Calculated properties

When Nb-doped 2H-WS2 (P63/mmc) with 2% of W sites substituted (3.7×10²⁰ cm⁻³) (periodically doped bulk layered solid, neutral dopants, cell held at the pristine r2SCAN+rVV10 size and shape, no spin-orbit interaction) is calculated with r2SCAN on r2SCAN+rVV10 geometries (remark: the same calculation in HSE06 missed its lab check), the m*_opt (holes) is 0.724 m0 and the unscreened Drude plasma energy is 0.837 eV.

We ran LAK on r2SCAN geometries on Si (Fd-3m) with Al on 1.56% of the Si sites (7.7×10²⁰ cm⁻³) (periodic array of neutral dopants, at the undoped r2SCAN lattice, no spin-orbit coupling) (remark: the same calculation in HSE06 missed its lab check) and found that its m*_opt (holes) is 0.391 m0 and its unscreened Drude plasma energy is 1.65 eV.

We ran r2SCAN on r2SCAN+rVV10 geometries on 2H-MoSe2 (P63/mmc) with P on 2.08% of the Se sites (6.7×10²⁰ cm⁻³) (bulk layered crystal, periodic array of neutral dopants, at the undoped r2SCAN+rVV10 lattice, no spin-orbit coupling) (remark: the same calculation in HSE06 missed its lab check; the sampled k-points may miss some valleys) and found that its m*_opt (holes) is 1.04 m0 and its unscreened Drude plasma energy is 0.942 eV.

We ran r2SCAN on r2SCAN+rVV10 geometries on V-doped 2H-WS2 (P63/mmc) with 4.17% of W sites substituted (7.7×10²⁰ cm⁻³) (periodically doped bulk layered solid, neutral dopants, cell held at the pristine r2SCAN+rVV10 size and shape, no spin-orbit interaction) (remark: the same calculation in HSE06 missed its lab check) and found that its m*_opt (holes) is 0.822 m0 and its unscreened Drude plasma energy is 1.13 eV.

We ran r2SCAN meta-GGA on Si3Ge in the P-4m2 structure with 2.08% substitution of Ge by Al (2.5×10²⁰ cm⁻³) (non-SOC calculation, ordered alloy host at its undoped r2SCAN lattice constants, periodic neutral impurity array) (remark: the same calculation in HSE06 missed its lab check) and found that its m*_opt (holes) is 0.324 m0 and its unscreened Drude plasma energy is 1.03 eV.

When Mg-doped GaN (P63mc, 6.25% of Ga sites substituted, 2.7×10²¹ cm⁻³) (periodically repeated neutral dopants, lattice constants fixed at the undoped r2SCAN values, no SOC) is calculated with LAK on r2SCAN geometries (remark: the same calculation in HSE06 missed its lab check; the mass is rough, as the band is strongly mixed), the m*_opt (holes) is 1.88 m0 and the unscreened Drude plasma energy is 1.42 eV.

When P-4m2 Si3Ge doped with 1.5×10²¹ cm⁻³ In (12.5% of the Ge sites) (non-SOC calculation, ordered alloy host at its undoped r2SCAN lattice constants, periodic neutral impurity array) is calculated with HSE06 on r2SCAN geometries (remark: this method missed its lab check; the mass is rough, as the band is strongly mixed), the m*_opt (holes) is 0.375 m0 and the unscreened Drude plasma energy is 2.35 eV.

When SiGe (F-43m) with Tl on 3.12% of the Ge sites (7.3×10²⁰ cm⁻³) (ordered alloy, periodic array of neutral dopants, at the undoped r2SCAN lattice, no spin-orbit coupling) is calculated with HSE06 on r2SCAN geometries (remark: this method missed its lab check), the m*_opt (holes) is 0.325 m0 and the unscreened Drude plasma energy is 1.76 eV.

We ran r2SCAN meta-GGA on 4H-SiC (P63mc) with In on 2.08% of the Si sites (1.0×10²¹ cm⁻³) (periodic array of neutral dopants, site beside 4 C (hexagonal), at the undoped r2SCAN lattice, site symmetry 3m, no spin-orbit coupling) (remark: the same calculation in HSE06 missed its lab check; another form is close in energy, and other methods may prefer it; the mass is rough, as the band is strongly mixed) and found that its m*_opt (holes) is 1.47 m0 and its unscreened Drude plasma energy is 0.973 eV.